DFT results

a-La2Si2O7, one Ne atom / rev-vdW-DF2 on r2SCAN+rVV10 geometries (remark: not checked against measurements; a learned potential made the glass; in some cells the energy may include a settling of the glass, or the top is approximate, as no saddle converged, or the gas only turns or shifts at the saddle) / 5-cell median of the bottleneck energy on the easiest permeation path through the glass, relative to the permeant in vacuum 1.56 eV
metathesis reaction WOCl4 + GeH4 → WH(O)Cl3 + GeH3Cl in the gas phase / PW6B95-D3(BJ)//ωB97X-D3(BJ) (remark: not checked against measurements) / ΔH_rxn at 298 K 13.7 kJ mol⁻¹
antimony(III) telluride (Sb2Te3), recoiling Sb atom, tetradymite structure, bonded to 6 Te, 140-atom cell at 0 K, at r2SCAN+rVV10's lattice, kicked along [-0.07 1 -0.93 -0.04], 44° from pointing at a bonded neighbour, on a line that passes 2.0 Å from the Sb atom 3.8 Å ahead, one trajectory after a recoil of 9.95 eV / r2SCAN molecular dynamics / PKA kinetic energy at t = 8.03 fs 9.73 eV / PKA kinetic energy at t = 10.9 fs 9.52 eV / PKA kinetic energy at t = 16.73 fs 8.90 eV / PKA kinetic energy at t = 22.79 fs 8.00 eV / PKA kinetic energy at t = 36.19 fs 5.77 eV / PKA kinetic energy at t = 52.06 fs 4.24 eV
metathesis reaction SnCl4 + BBr3 → SnBrCl3 + BBr2Cl in the gas phase / ωB97M-V//ωB97X-D3(BJ) (remark: not checked against measurements; part of the path wasn't followed, so the barrier may be higher) / ΔH‡(298 K) from separated reactants on the singlet surface 44.4 kJ mol⁻¹
an extra Y atom in amorphous WSi2, relaxed from the largest voids, mean over sites / r²SCAN (remark: not checked against measurements; a learned potential made the glass) / solution energy relative to bulk Y -1.15 eV
a-ZrSiO4, one N2 molecule, at one cell's bottleneck, in a ring of 5 Zr, 4 Si and 9 O atoms, centred 1.87 Å from the nearest atom of the undisturbed glass, closest contact N to O 2.45 Å, at the transition state / r2SCAN+rVV10 (remark: a learned potential made the glass; bonds of the glass change) / highest harmonic vibrational wavenumber of the guest in the rigid glass 2490 cm^-1 / 2nd highest harmonic normal-mode frequency of the gas species with the glass network fixed 300 cm^-1 / rigid-host harmonic frequency ω of guest mode 3 (in descending order of frequency) 240 cm^-1 / 4th highest guest harmonic frequency in the frozen-host approximation 210 cm^-1 / 5th highest guest harmonic frequency in the frozen-host approximation 130 cm^-1
alpha-aluminum oxide, aluminum-site vanadium, in its lowest form at each charge / DD-r2SCAN (remark: the supercell may bias an open shell's anisotropy; not checked against measurements) / min eig(Pij), elastic dipole tensor, q = -1, EF − E_VBM = 0 (positive for expansion) 6.3 eV / P2 (principal elastic dipole components ordered P1 ≤ P2 ≤ P3, positive = expansive), q = -1, EF = E_VBM 16.4 eV / largest principal elastic dipole component, q = -1, Fermi level referenced to and set at the VBM (positive sign for lattice dilation) 16.4 eV
pristine copper (100) substrate, Si atom (bonded to 4 H, and to 2 Cu of the surface) of intact adsorbed SiH4, coverage 0.99 per nm² / r2SCAN+rVV10 (remark: at best metastable, as a reacted form is lower) / smallest bonded Si–H distance 1.49 Å / longest Si–H bond 1.68 Å / length of the Si-Cu bond to the substrate 2.35 Å / height relative to the topmost heavy atom of the surface before adsorption 2.1 Å
Pd3Si-terminated Fe2P-type Pd2Si(0001) / 7 atomic planes of Ta-terminated rock-salt TaN(111) / Pd3Si-terminated Fe2P-type Pd2Si(0001) junction, listed from the bottom up, matched at 1:4:1 surface cells, strained by up to 2.7%, each crystal's close-packed rows turned from the last one's by 9° then 9°, the two leads aligned / PBEsol + Landauer transport (remark: the same calculation in r2SCAN missed its lab check on sharp joins of pure metals; an idealized interface; a layer is distorted or partly rebuilt; may not be converged; a lower structure may exist) / resistance-area product 4.88 fΩ m² / ⟨R⟩, average electron reflection probability 70.1 % / Landauer conductance per unit area 0.1436 ×10¹⁵ S/m²
cleavage of hydrogen from surface-bound CH3CH2CH2CH2, with CH3CH2CH2CH and H both staying adsorbed, on Ni2Al3(10-11) terminated by aluminum / harmonic transition-state theory on RPBE//rev-vdW-DF2 / 200 °C forward rate constant, log10(k/s⁻¹) -0.1 / 300 °C forward rate constant, log10(k/s⁻¹) 2.2 / 400 °C forward rate constant, log10(k/s⁻¹) 3.8 / log10 of the reverse reaction rate per site in s⁻¹ at unit coverages and 300 °C 0.7
adsorbed CH3OH → adsorbed CH2OH + adsorbed H on Ru(10-15) bearing 1.2 adsorbed chd per nm², 1.69 nm² cell, chd: 1,3-cyclohexadiene / harmonic transition-state theory on r2SCAN+rVV10//rev-vdW-DF2 (remark: the same calculation in rev-vdW-DF2 missed its lab check on clean surfaces' barriers) / 200 °C forward rate constant, log10(k/s⁻¹) 8.7 / 300 °C forward rate constant, log10(k/s⁻¹) 9.2 / 400 °C forward rate constant, log10(k/s⁻¹) 9.6 / log10 of the reverse reaction rate per site in s⁻¹ at unit coverages and 300 °C 5.4
a single Sb adatom at an A step (with a square microfacet) of Ir(111) / transition-state theory on PBEsol with r2SCAN+rVV10's prefactor (remark: the same calculation in r2SCAN+rVV10 missed its lab check on barriers) / hopping rate per path along the step edge, at its foot, at 25 °C 1.5 s⁻¹ / hopping rate per path along the step edge, at its foot, at 100 °C 450 s⁻¹ / hopping rate per path along the step edge, at its foot, at 250 °C 300000 s⁻¹ / hopping rate per path along the step edge, at its foot, at 400 °C 1.1e+07 s⁻¹
HfO2:La,Si (antipolar Pbca, La = 12.5% of cations, Si = 6.25% of cations, compensating V_O = 3.12% of O sites), stress-free, one quasi-random Hf26La4Si2O62 cell / r2SCAN+rVV10 / CN_eff(La) 7.1 / mean bond length around La 2.427 Å / CN_eff(Hf) 6.4 / mean bond length around Hf 2.124 Å / CN_eff(Si) 4.4 / mean bond length around Si 1.692 Å
HfO2:S in the polar Pca21 orthorhombic phase, 3.12% anion-site substitution, stress-free, Hf32O62S2 cell, uniform polarization reversal through the tetragonal structure / r²SCAN (remark: the same calculation in r2SCAN+rVV10 missed its lab check; the tetragonal structure is distorted; real films switch at far lower fields) / intrinsic Ec from the steepest slope of the path (forward) 17.2 MV/cm / intrinsic coercive field from the maximum slope of the switching path, backward 19.4 MV/cm
cubic Y2O3 (Ia-3), N on O's site next to Si on Y's site, charge 0, C1 symmetry, local vibrational mode: the 4th highest of 4, mainly a stretch of O-Si / r²SCAN / mode kinetic energy fraction on O at 1.73 Å from the defect's Si 0.33 / mode kinetic energy fraction on the defect Si 0.27 / fraction of the mode's kinetic energy on a nearby O atom 0.09 / mode kinetic energy fraction on the defect N 0.04 / mode kinetic energy fraction on O at 1.72 Å from the defect's Si 0.04 / mode kinetic energy fraction on O at 3.03 Å from the defect's N 0.02
interstitial H in amorphous In-Sn oxide (In:Sn = 5:1) / HISS (remark: a learned potential made the glass; not checked against measurements) / inter-site standard deviation of the lowest single-step proton migration barrier between O atoms, charge +1 0.20 eV